First-principles data

Cu2O(100) surface bearing 5.6 bridging OH groups per nm², representing the native oxide of copper, reaction C3H9OSi* + H2O → C3H10OSi + OH* at a full inhibitor layer of (dimethylamino)trimethylsilane (bound by SiMe3(NMe2) + H* → SiC3H9* + C2H7N; 2.8 per nm²), in-plane cell area 1.43 nm² | rev-vdW-DF2//r2SCAN+rVV10 (remark: r2SCAN+rVV10 missed its lab check on layers' densities and losses; the gaseous product is hardly bound there) | final-state energy with products adsorbed, relative to reactants at infinite separation 0.45 eV
the reaction cyclo[CCH2CH2CHCHCH2CH2CH]* → cyclo[CCH2CH2CHCCH2CH2CH]* + H* on Ir(111) | optB88-vdW//rev-vdW-DF2 (remark: not checked against measurements) | ΔE of reaction with adsorbates at infinite separation -0.37 eV
InGaZnO4 (P2/m), interstitial F, Ga and Zn ordered in rows, charge +2, spin 3/2, about Cs symmetry, nucleus: O with 2 Ga at 1.82 to 2.10 Å and 2 Zn at 2.14 to 2.17 Å, 2.32 Å from the atom with the most spin | r2SCAN on HSE06 geometries (remark: in a test radical the isotropic part was over 25% off the all-electron value) | ¹⁷O hyperfine coupling (A_xx + A_yy + A_zz)/3 -16.2 MHz | ¹⁷O axial hyperfine parameter b with A∥ = a + 2b -17.4 MHz
Ru(C2H5)Cp(CO)2 adsorbed on Ru(0001) precovered with 7.5 NH per nm², slab cell with a surface area of 1.59 nm² | optB88-vdW//rev-vdW-DF2 (remark: the same calculation in rev-vdW-DF2 missed its lab check on clean surfaces) | adsorption energy E_ads (negative = bound) -1.75 eV | change in adsorbate binding energy from the clean surface (positive = weakened, negative = strengthened) 0.90 eV